Computed values

A surface Hf atom (bonded to 3 O and 4 F, and to O of the adsorbate; 2.1 Å below the adsorbate-free surface's top heavy atom) beside intact adsorbed acetic acid on monoclinic HfO2(-111) fluorinated to 18.3 F atoms/nm² (adsorption density 0.76 nm⁻²) was studied in r²SCAN ΔSCF on r²SCAN+rVV10 geometries (remark: its lab check passed, but had no case like this; the surface is metastable, as it has a lower form; its calibration, in a metal, may not carry over; a bond of the surface opens; less sure for a transition metal in a compound), where its core-level Hf 4f7/2 binding energy (from the vacuum level of the adsorbate-free surface, calibrated to one measured line) equals 24.85 eV.